Formula, Symmetry, Functional, Remark, Highest phonon wavenumber at q = 0 (without LO–TO splitting) [cm⁻¹]
Sc3PbO, Pm-3m, GGA-PBEsol, without LO-TO splitting, 432